Simulation summary

GeH(GeH$_3$)$_2$-GeH$_3$ + F⁻ + NH$_4$⁺ in water, Ge-Ge bond cleavage (cluster model of germanium) (3 further explicit waters, etchant at 1 mol/L, its parts already together, direct path with no adduct) was studied in ωB97M-V/SMD//B3LYP-D4 (remark: this method missed its lab check; ωB97M-V's barriers for Ge and SiGe are far above those from measured etch rates), where its activation free energy at 25 °C (largest rise from the reactants or any earlier minimum) equals 158.4 kJ mol⁻¹ and its log10 of the reaction rate per bond in 1/s from the Eyring equation at 25 °C with the preassociated etchant complex at 1 M equals -15.0. Within r2SCAN + T-matrix and Boltzmann transport, Ni on Si's site in diamond cubic Si [Fd-3m] (charge -1, 1 unpaired electron, no free-carrier scattering, 1e20 defects/cm³) (remark: this method missed its lab check on dopants that give free carriers; leaves out scattering by the defect's spin or reorientation; rough, as its electronic state depends on the k-points; sensitive to a small gap between the defect's levels) is found to have an average phonon-defect scattering rate at 1 THz of 3.0 ns⁻¹, an average phonon-defect scattering rate at 1.5 THz of 33 ns⁻¹, an average phonon-defect scattering rate at 2 THz of 450 ns⁻¹, an average phonon-defect scattering rate at 3 THz of 210 ns⁻¹, an average phonon-defect scattering rate at 4 THz of 160 ns⁻¹ and an average phonon-defect scattering rate at 6 THz of 120 ns⁻¹. An O atom (bonded to 2 Si at 1.61 to 1.62 Å with an angle of 126°; 2.0 Å from the defect's centre; 5.3 Å into the amorphous SiO2 from the interface) at a Si dangling bond (backed by three O) with added F (charge 0; 4.6 Å into the amorphous SiO2 from the interface) in a stack of SiO$_2$/Si(110) interface was studied in r2SCAN ΔSCF on HSE06 geometries (remark: atoms' shifts narrowly missed their lab check; one small model of the interface), where its E$_B$(O 1s, with defect) − E$_B$(O 1s, same atom without defect) equals 0.29 eV. Within LAK on r2SCAN geometries, an H atom (of a hydroxyl; nearest O at 0.974 and 1.98 Å; its O has Zn at 2.04 Å (which has 4 O), In at 2.16 Å (6 O), Zn at 2.20 Å (5 O)) at interstitial H (charge +1; as a hydroxyl; nearest metals Zn at 2.4 Å, Zn at 2.5 Å, Zn at 2.5 Å, In at 2.6 Å and Zn at 2.6 Å) in amorphous In-Zn mixed oxide with a molar In-to-Zn ratio of 1:2 (remark: such values missed their lab check, which had only other elements; a learned potential made the glass) is found to have an electric quadrupole coupling constant C_Q of the ²H nucleus of 0.270 MHz and an EFG asymmetry parameter η of 0.04. Within HSE06 ΔSCF on r2SCAN+rVV10 geometries, a surface Hf atom (bonded to 6 O, and to N of the adsorbate; 1.5 Å below the adsorbate-free surface's top heavy atom; one of 2 alike) beside intact adsorbed W(NtBu)2(NMe2)2 on HfO$_2$($\bar{1}$11) (monoclinic, hydroxylated, 2.3 terminal OH nm⁻² + 2.3 bridging OH nm⁻²) (coverage 0.57 per nm²) (remark: its lab check passed, but had no case like this; at best metastable, as a reacted form is lower; less sure for a transition metal in a compound) is found to have a binding energy offset of the hafnium 4f7/2 photoemission peak from the substrate's own peak of -0.05 eV. An O atom (of a hydroxyl; neighbours In at 2.10 Å (which has 5 O), Zn at 2.14 Å (4 O), Zn at 2.23 Å (4 O); H at 0.975 Å; 0.97 Å from the defect) at interstitial H (charge +1; as a hydroxyl; nearest metals Zn at 2.3 Å, Zn at 2.6 Å, In at 2.7 Å, Ga at 2.7 Å and Zn at 2.7 Å) in a-InGaZnO$_4$ (cooling rate 270 K/ps) (1 eV broadening, energy scale calibrated to ZnO's measured peak) was studied in LAK with a full core hole on r2SCAN geometries (remark: not checked against measurements; a learned potential made the glass), where its O K-edge XANES peak cross-section (only peak) equals 1.09 Mb. Ru substituting for Si at the coincidence interface of Si-terminated CoSi2(111) with N-terminated WC-type TaN(0001) (one solute atom per 0.86 nm², matched at 7:12 surface cells, rotated by 10.9°, TaN strained by -2.2% and -2.2%) was studied in DFT-PBEsol (remark: the same calculation in r2SCAN missed its lab check; an idealized interface, with no sites tried inside the TaN; a lower structure may exist; the clean interface may be only metastable; the conductor would break within itself first; the fracture surfaces are metastable), where its ΔW$_{sep}$ per solute atom (Rice-Wang), solute on the CoSi$_2$ fracture surface, negative for embrittlement equals -0.26 eV. Mg on Al's site next to a vacancy of Al in θ-Al2O3 [C2/m] (charge -1, spin 3/2, on the Al site with 4 O at a mean 1.77 Å and the Al site with 6 O at a mean 1.93 Å, about Cs symmetry, nucleus: Al with 6 O at 1.85 to 1.95 Å, part of the defect, 3.6 Å from the atom with the most spin) was studied in PBEsol on HSE06 geometries (remark: the ground state is unsure), where its ²⁷Al quadrupolar coupling constant equals 3.14 MHz and its integrated spin magnetization in the atom's Voronoi volume equals -0.001 electrons. Within harmonic transition-state theory on r2SCAN+rVV10//rev-vdW-DF2, SiH$_2$I$_2$(ads) → SiHI$_2$(ads) + H(ads) on Mo$_3$Si(110) (Si termination, Br precoverage 7.4 nm⁻²) (1.35 nm² cell) (remark: the same calculation in rev-vdW-DF2 missed its lab check on clean surfaces' barriers; the layer rearranges into a higher form than its reference, and a lower one may exist; only an estimate, as no saddle converged) is found to have a log10 k$_{fwd}$ (s⁻¹) at 200 °C of 3.3, a log10 k$_{fwd}$ (s⁻¹) at 300 °C of 4.9 and a log10 k$_{fwd}$ (s⁻¹) at 400 °C of 6.0. the bimolecular gas-phase abstraction step CH$_3$ + ReCl$_5$ → CH$_3$Cl + ReCl$_4$ was studied in ωB97X-D3(BJ), where its activation entropy at 298 K and 1 bar from separated reactants, quartet path equals -107.3 J/(mol K) and its ΔZPE‡ (quartet path, from separated reactants) equals 7.2 kJ mol⁻¹. Within DD-PBE0 on HSE06 geometries, the aluminum–vacancy complex (Al$_{Ge}$–V$_{O}$) in argutite (germanium oxide) (charge 0, spin 1/2, about C2v symmetry, nucleus: Ge with 6 O at 1.87 to 1.91 Å, 3.42 Å from the atom with the most spin, mean of 4 alike) (remark: this charge is never the stable one; the isotropic part lacks core polarization) is found to have an isotropic hyperfine coupling A$_{iso}$ of the ⁷³Ge nucleus of -12.2 MHz and a ⁷³Ge axial hyperfine parameter b (defined by A∥ = a + 2b) of -0.30 MHz. The germanium–carbon complex (Ge$_{C}$–C$_{i}$) in diamond (carbon) (charge +1, C1 but nearly Cs symmetry, local vibrational mode: the highest of 3 found about its light atoms, mainly a stretch of C-C) was studied in RPBE at r2SCAN's lattice, where its harmonic vibrational wavenumber equals 1870 cm^-1.